Calculations on the intermediate in the aqueous cleavage of the Ge-O bond of GeH(SiH3)2-OH (a cluster model of SiGe) by OH⁻ (3 further explicit waters, etchant at 1 mol/L, associative path; at this point: adduct) with ωB97M-V/SMD//B3LYP-D4 yield a Ge-O Wiberg bond order (bond to the leaving group) of 0.41, an intrinsic atomic orbital charge on the central Ge of 0.50 e and an intrinsic atomic orbital charge on the leaving O of -0.93 e.
Calculations on the etch step (*O)3Si(OH) + H2O(g) → (*O)2Si(OH)2 + *OH (H2O breaking the Si-O back bond) on α-cristobalite SiO2(101) with a surface NH2 density of 4.9 nm⁻² (1.63 nm² supercell) with HSE06-D3(BJ)//r2SCAN+rVV10 (remark: r2SCAN+rVV10 missed its lab check on barriers; a higher saddle may lie on the way; the surface is metastable, as it has a lower form) yield an activation barrier (from the adsorbed state) of 1.84 eV, a transition-state energy (relative to the separated reactants) of 1.29 eV and a reverse barrier of 1.30 eV.
With TASK on r2SCAN geometries, we obtain for InAs (space group F-43m) doped with 5.6×10²⁰ cm⁻³ Cl occupying 3.12% of the As sublattice (periodic array of neutral dopants, at the undoped r2SCAN+rVV10 lattice, site symmetry mm2, no spin-orbit coupling) (remark: not checked against measurements; the host is distorted throughout the cell) a shift on doping of the lowest level into which the conduction band edge splits of -1.163 eV, a spectral weight of the lowest level into which the conduction band edge splits of 14 %, a shift on doping of the second-lowest level into which the conduction band edge splits of 0.235 eV and a spectral weight of the second-lowest level into which the conduction band edge splits of 73 %.
Calculations on In at the Mo/β-Si3N4 coincidence phase boundary, (110) plane of Mo against (0001) plane of β-Si3N4 (Γ = 1/1.05 atoms/nm², 15:2 interface supercell, twisted by 19.5°, Si3N4 lattice strained 3.6% and 1.5%) with r²SCAN (remark: this method missed its lab check; an idealized interface, with no sites tried inside the Si3N4; the fracture surfaces are metastable; the parted face has a broken bond, near which the guest sits; includes a transfer of charge that parted faces wouldn't have) yield a Rice-Wang change in the work of separation per solute atom (negative if embrittling) (solute on the Si3N4 fracture surface) of -1.40 eV and a change in the work of separation per area (solute on the Si3N4 fracture surface) of -0.21 J/m².
With r²SCAN, we obtain for C on Al's site in wurtzite AlN [P63mc] (net spin 1 μB at charge +2 and 0 μB at charge +1) (remark: one charge would lose its carrier to a band) a mass-weighted displacement ΔQ between the charge states (+2/+1) of 3.67 amu^½ Å and a largest displacement of an atom between the charge states (+2/+1) of 0.62 Å.
With r2SCAN on r2SCAN+rVV10 geometries, we obtain for reacted SiH3 (split into SiH (on Mo) and 2 × H (on Mo)) on clean Mo(110) (coverage = 0.89/nm2) (remark: other products may be lower) a work function with the adsorbate of 4.69 eV.
Calculations on a freestanding 3.95-nm-thick (110)-oriented thin film of cubic OsSi [No. 221] (19-atomic-layer-thick film) with RPBE on rescaled r2SCAN geometries (remark: not checked against measurements) yield an excess energy over the bulk crystal (0 K) of 0.065 eV/atom and an excess energy per nominal surface area (0 K) of 1.59 J/m².
Calculations on a Ga atom (bonded to 4 O; 3.79 Å from the defect) at an O vacancy (charge +2; the missing O was bonded to 2 In, 1 Ga and 1 Zn; nearest metals In at 2.3 Å, In at 2.5 Å, Ga at 2.5 Å, Zn at 2.5 Å and In at 3.3 Å) in amorphous InGaZnO_x (In/Ga/Zn molar ratio 1/2/1) with r²SCAN (remark: not checked against measurements; a learned potential made the glass; without the cell's charged background, about 0.2 eV higher per unit of positive charge; with the core hole its sign may differ) yield an initial-state Ga 1s binding-energy shift (relative to its element's mean in the defect-free film) of -0.42 eV and an initial-state Ga 1s binding-energy shift (relative to the same atom without the defect) of -0.22 eV.